Computed values

We ran r2SCAN on the hcp Ru (10-12)[1-210] symmetrical tilt grain boundary containing Ag (on Ru sites, solute coverage 5.84 atoms/nm²) and found that its minimum Ag–Ru separation is 2.65 Å, its closest Ag-Ag approach is 2.70 Å, its Bader charge on the silver solute is -0.03 e and its extra boundary-normal displacement of the grains compared with the clean boundary (positive = expansion) is 0.22 Å.